Simulation summary

| crystal | case | theory | remark | quadrupole coupling C_Q of ¹⁷O [MHz] |
|---|---|---|---|---|
| amorphous InGaZnO$_4$ | O atom (bonded to 3 In and 1 Ga; 3.45 Å from the defect) at an O vacancy holding one H (charge -1; as H on metal; the missing O was bonded to 1 In, 1 Ga and 1 Zn; nearest metals In at 1.9 Å, Ga at 2.1 Å, Zn at 2.1 Å, Ga at 2.8 Å and Ga at 3.2 Å) | LAK on r2SCAN geometries | such values missed their lab check; a learned potential made the glass; it may ionize in a larger cell; metals trap two of the electrons, and in HSE06 such forms are almost never as stable as charge +1 | 1.85 |